Compound & Space group & System & Functional & Result \\
\hline
(100)-oriented Ru3Al2B2 surface & Cmmm, #65 & thickness t = 6.0 Å & r2SCAN meta-GGA & theoretical band-gap energy 0.0 eV \\
In2Pd4SnSbBi2 & Cm, #8 & - & optB88-vdW & volume per atom 24 Å³ per atom \\
Sr2YAgSe4 & P2/m, #10 & - & r2SCAN meta-GGA & a 7.333 Å; b-axis length 4.276 Å; length of lattice vector c 7.411 Å \\
Mg8FePt11Pd8 & Cm, #8 & - & r2SCAN meta-GGA & density of states N(E) averaged over approximately EF ± 0.4 eV 0.529 states/eV per atom; spin polarization near the Fermi level -11.63 %; highest spin moment of any atom 3.497 Bohr magnetons \\
ScZnIn2 & Cmcm, #63 & neutral interstitial H atom, calculated in a cell of 32 atoms & BEEF-vdW & density of states N(E) averaged over approximately EF ± 0.4 eV 0.441 states/eV per atom \\
Zr4CSb2As & P-3m1 & - & PET-OMAD-S (machine-learned potential) & C44 111.1 GPa; ν (Hill average) 0.280; polycrystalline longitudinal elastic wave velocity vl 5.348 km s⁻¹; transverse sound velocity vt of the polycrystalline aggregate 2.954 km s⁻¹; θD from the mean sound velocity 364.4 K \\
Ba4Ru4AsP3F4 & I4mm & - & r2SCAN meta-GGA & volume per atom 20 Å³ per atom \\
MnAsSe4 & P-1, #2 & - & rev-vdW-DF2 & volume per atom 22 Å³ per atom \\